## HCO adsorbed on Rh(111) precovered with 1.3 acac per nm², 1.57 nm² cell, acac: acetylacetonate
RPBE//rev-vdW-DF2 results
remark: the same calculation in rev-vdW-DF2 missed its lab check on clean surfaces
formation energy (against CH4(g), H2O(g) and H2(g)): 1.92 eV

## Ga replacing Si near the interface of Si3N4 on the polar Al0.25Ga0.75N surfaces, 2.8 Å into the amorphous Si3N4 from interface 2, the N face, (000-1), of Al0.25Ga0.75N against Si3N4, at a site bonded to 4 N, Fermi level at the VBM of Al0.25Ga0.75N, against α-Ga and Si
HISS results
remark: one site in one model; not converged with the cell's size; a hybrid's energy for a metal is a doubtful reference; not checked against measurements
formation energy (charge +1): -2.00 eV
formation energy (charge 0): 0.57 eV
formation energy (charge -1): 2.34 eV
formation energy (charge -3): 12.90 eV

## O interstitial near SiO2 on both polar faces of GaN, 6.2 Å into the amorphous SiO2 from interface 1, the Ga face, (0001), of GaN against SiO2, bonded to 1 O + 1 Si at charge +1, bonded to 1 Ga + 1 Si at charge -2, Fermi level at the VBM of GaN, against O2 molecules
hybrid DFT (HSE06) results
remark: one site in one model; its depth differs with its charge; not checked against measurements
formation energy (charge +1): 1.71 eV
formation energy (charge -1): 3.00 eV
formation energy (charge -2): 5.63 eV

## O interstitial near SiO2 on both polar faces of Al0.25Ga0.75N, 5.1 Å into the Al0.25Ga0.75N from interface 2, the N face, (000-1), of Al0.25Ga0.75N against SiO2, bonded to 2 Al + 2 Ga at charge +2, bonded to 3 Al at charge -2, Fermi level at the VBM of Al0.25Ga0.75N, against O2 molecules
HISS results
remark: one site in one model; includes a wider rearrangement of the stack; the defect moves or rebonds away from this site; not checked against measurements
formation energy (charge +2): -2.77 eV
formation energy (charge +1): -1.30 eV

## Hf(CH3)Cp2 adsorbed on Si-terminated HfSi(210) (axes b < c < a)
rev-vdW-DF2 results
remark: this method missed its lab check
formation energy (against Hf(s), CH4(g) and H2(g)): 8.84 eV

## interstitial H near the interface of amorphous La2O3 on amorphous SiO2, 5.5 Å into the amorphous La2O3 from interface 1, bonded to 1 La + 1 O at charge +2, bonded to 4 La at charge -1, Fermi level at the VBM of amorphous La2O3, against H2 molecules
DFT (r2SCAN) results
remark: one site in one model; includes a wider rearrangement of the stack; not converged with the cell's size; its depth differs with its charge; not checked against measurements
formation energy (charge +1): -2.64 eV

## Hf(NH3)Cp adsorbed on Hf/N-terminated HfN(100)
r²SCAN+rVV10//rev-vdW-DF2 results
remark: the same calculation in rev-vdW-DF2 missed its lab check; some starts fell apart, so it may be short-lived
formation energy (against Hf(s), CH4(g), NH3(g) and H2(g)): 4.86 eV

## a Si vacancy near the interface of SiO2 on 4H-SiC(11-20), 2.3 Å into the 4H-SiC from interface 1, at a site bonded to 4 C, Fermi level at the VBM of 4H-SiC, against Si
hybrid DFT (HSE06) results
remark: one site in one model; the defect moves or rebonds away from this site; a broken-symmetry spin state; not checked against measurements
formation energy (charge 0): 6.67 eV

## atomic H adsorbed on Ru/Si-terminated CsCl-type RuSi(110) precovered with 14.4 H per nm², lateral cell area: 0.97 nm²
RPBE//rev-vdW-DF2 results
remark: the same calculation in rev-vdW-DF2 missed its lab check on clean surfaces
formation energy (against H2(g)): 0.05 eV
change in adsorption energy from the clean surface (positive if weaker): 0.14 eV

## additional B adatom on Ir(111) already carrying 21.3 B atoms/nm², lateral cell area: 1.03 nm²
RPBE//rev-vdW-DF2 results
remark: the same calculation in rev-vdW-DF2 missed its lab check on clean surfaces; the search may have missed a lower arrangement of the layer
formation energy (against BH3(g) and H2(g)): -0.80 eV
change in adsorption energy from the clean surface (positive if weaker): 0.36 eV

## H_i near the HfO2/GaN(0001) interface, 0.1 Å into the GaN from interface 2, the N face, (000-1), of GaN against HfO2, bonded to 1 N at charge +1, bonded to 3 Hf at charge -1, Fermi level at the VBM of GaN, against H2 molecules
hybrid DFT (HSE06) results
remark: one site in one model; includes a wider rearrangement of the stack; not converged with the cell's size; not checked against measurements
formation energy (charge -1): 2.18 eV

## V_Ga near the interface of pseudomorphic Al0.25Ga0.75N on GaN(0001), 6.1 Å into the Al0.25Ga0.75N from interface 2, the N face, (000-1), of GaN against Al0.25Ga0.75N, at a site bonded to 4 N, Fermi level at the VBM of GaN, against α-Ga
HISS results
remark: one site in one model; a hybrid's energy for a metal is a doubtful reference; not checked against measurements
formation energy (charge 0): 8.12 eV
formation energy (charge -1): 9.70 eV
formation energy (charge -2): 11.79 eV
formation energy (charge -3): 14.35 eV

## COH on the Al/Cu-terminated (101) facet of the θ phase of CuAl2
optB88-vdW//rev-vdW-DF2 results
remark: the same calculation in rev-vdW-DF2 missed its lab check
formation energy (against CH4(g), H2O(g) and H2(g)): 2.41 eV

## one Cl atom replacing one O atom in amorphous Ga-Zn oxide (Ga:Zn atomic ratio 1:2), O site, d(O–Ga) = 1.86, 1.88 Å and d(O–Zn) = 1.96 Å in the pristine structure, EF = E_CBM, chemical potentials from ½Cl2 and ½O2
HSE06 (relaxed in HSE06) results
remark: a learned potential made the glass; not checked against measurements; one site in one model; includes a lasting rearrangement of the glass
formation energy (charge +1): 2.41 eV
formation energy (charge -1): 3.13 eV

## near-interface Si vacancy in HfSiO4/Si(001), interface 1, upper Si (001) face/HfSiO4, 1.8 Å on the Si side, 4 Si coordination at the site, EF = EV of Si, vs. Si
DFT (r2SCAN) results
remark: one site in one model; a nearby site is lower; a lower state of another sort isn't counted; the defect moves or rebonds away from this site; not checked against measurements
formation energy (charge +2): 2.67 eV

## AlClI3 adsorbed on Al-terminated NiAl(100)
RPBE//rev-vdW-DF2 results
remark: the same calculation in rev-vdW-DF2 missed its lab check; an adsorbate has partly split; some starts fell apart, so it may be short-lived
formation energy (against Al(s), HCl(g), HI(g) and H2(g)): -6.14 eV

## CH3CH2O adsorbed on CH2CHCHCH2-precovered Mo(110) with 1.8 CH2CHCHCH2 per nm², lateral cell area: 1.12 nm²
r²SCAN+rVV10//rev-vdW-DF2 results
remark: the same calculation in rev-vdW-DF2 missed its lab check on clean surfaces; the layer has a lower arrangement that the search missed
formation energy (against CH4(g), H2O(g) and H2(g)): -0.03 eV
change in adsorption energy from the clean surface (positive if weaker): 0.11 eV

## Ga substituting for Hf near the a-HfO2/a-InGaZnO4 interface, 2.0 Å into the amorphous HfO2 from interface 2, at a site bonded to 6 O, Fermi level at the VBM of amorphous InGaZnO4, against α-Ga and hcp Hf
HISS results
remark: one site in one model; a hybrid's energy for a metal is a doubtful reference; not checked against measurements
formation energy (charge 0): 7.74 eV
formation energy (charge -1): 9.11 eV

## Cu(C2H4) adsorbed on η2-CuAl(001) terminated by Al and Cu (axes b < c < a)
optB88-vdW//rev-vdW-DF2 results
remark: the same calculation in rev-vdW-DF2 missed its lab check
formation energy (against Cu(s), CH4(g) and H2(g)): 1.64 eV

## Zr(cyclo[C(CH3)CHCCHCH])(MeCp) adsorbed on Al-terminated D023-ZrAl3(110)
RPBE//rev-vdW-DF2 results
remark: the same calculation in rev-vdW-DF2 missed its lab check; an adsorbate's ring lies on the surface, and has nearly left its metal
formation energy (against Zr(s), CH4(g) and H2(g)): 12.54 eV

## molecular O2 interstitial defect in amorphous InGaO (In/Ga = 3/1), at a site beside a void where it rests at charge 0 as a triplet O2 molecule, O–In bonds of 2.36 Å and 2.50 Å, Fermi level at the conduction band minimum, against O2 gas
HSE06 (relaxed in HSE06) results
remark: a learned potential made the glass; not checked against measurements, and a related check on crystals missed; without dispersion; one site in one model; includes a lasting rearrangement of the glass
formation energy (charge -1): 0.31 eV

## interstitial H near the interface of monoclinic HfO2(001) on amorphous SiO2, 0.2 Å into the amorphous SiO2 from interface 2, bonded to 1 O at charge +2, bonded to 1 Hf + 1 Si at charge -1, Fermi level at the VBM of monoclinic HfO2, against H2 molecules
HISS results
remark: one site in one model; not checked against measurements
formation energy (charge +2): -3.68 eV
formation energy (charge +1): -3.56 eV
formation energy (charge -1): 6.12 eV

## oxygen vacancy near the interface between Al2O3 and Ga-terminated GaAs(001), 4.7 Å into the amorphous Al2O3 from interface 2, the lower cation-terminated (001) face of GaAs against Al2O3, at a site bonded to 4 Al, Fermi level at the VBM of GaAs, against O2 molecules
HISS results
remark: one site in one model; includes a wider rearrangement of the stack; not converged with the cell's size; a lower structure may be missing; not checked against measurements
formation energy (charge +2): 3.96 eV

## interstitial-type O defect near the boundary of a SiO2 layer on Si3N4, 3.0 Å into the amorphous SiO2 from interface 1, bonded to 2 Si at charge 0, bonded to 2 Si at charge -2, Fermi level at the VBM of amorphous Si3N4, against O2 molecules
DFT (r2SCAN) results
remark: one site in one model; its depth differs with its charge; not checked against measurements
formation energy (charge -1): 1.96 eV